Computed values

Calculations on LaO₆SbZr [P312, No. 149] with r²SCAN+D3(BJ)-ATM yield an enthalpy of formation of -2.9 eV atom⁻¹.

With PET-MAD-S 1.6 (machine-learned potential), we obtain for TaNb5W4Mo4 [Amm2] an enthalpy of formation of 0.0 eV atom⁻¹.

Calculations on Ag₂CdGeSe₃Te [Amm2, No. 38] with PET-OMAD-S (machine-learned potential) yield an enthalpy of formation of -0.2 eV atom⁻¹.

Calculations on LiAgCuTaTe4 [P222] with PBEsol yield an enthalpy of formation of -0.3 eV atom⁻¹.